First-principles data

1. orthorhombic Hf2ZrCo4Si4 in Immm: DFT (PBEsol) DOS within ~0.4 eV of EF 0.668 states/eV per atom, alloy formation enthalpy from the Immm parent compounds Hf3Co4Si4 and Zr3Co4Si4 -14.85 meV/atom